compound; functional; remark; result
Σ99 (7 7 10)[1-10] symmetric tilt grain boundary in bcc Mo; RPBE; the same calculation in r2SCAN missed its lab check; grain boundary energy 1.736 J/m²
Σ3 (111)[1-10] symmetric tilt grain boundary in bcc W; PBEsol; the same calculation in r2SCAN missed its lab check; grain boundary energy 2.456 J/m²
Σ15 (5-12)[11-2] symmetric tilt grain boundary in CsCl-type NiAl; PBEsol; not checked against measurements; grain boundary energy 1.171 J/m²
fcc Cu Σ17 [11̄0](223) symmetric tilt GB; RPBE; "the same calculation in r2SCAN missed its lab check; may depend on the cell's size"; grain boundary energy 0.567 J/m²
Σ5 (210)[001] symmetric tilt grain boundary in bcc Ta; PBEsol; "the same calculation in r2SCAN missed its lab check; may depend on the cell's size"; grain boundary energy 1.489 J/m²
the Σ3 (11-1)/(-1-15)[1-10] asymmetric tilt grain boundary in CsCl-type IrAl; RPBE; not checked against measurements; grain boundary energy 0.718 J/m²
(437̄4) twin boundary in hcp Ru; RPBE; "the same calculation in r2SCAN missed its lab check; a lower structure may exist; may depend on the cell's size"; grain boundary energy 1.851 J/m²
(42-61) twin boundary in WC-type WC; r²SCAN; "not checked against measurements; a lower structure may exist"; "grain boundary energy 4.102 J/m²; excess volume per area 0.36 Å"